Crystal & Case & Method & Remark & Rice-Wang change in cleavage work per impurity atom (negative when embrittling), impurity at its minimum-energy site on either cleaved surface [eV] \\
\hline
oxygen at the [11̄0] tilt Σ11 (113) symmetric coincidence-site-lattice grain boundary in FCC Al & one solute atom per 0.93 nm² & PBEsol & only its sign in r2SCAN was checked against measurements & -0.39 \\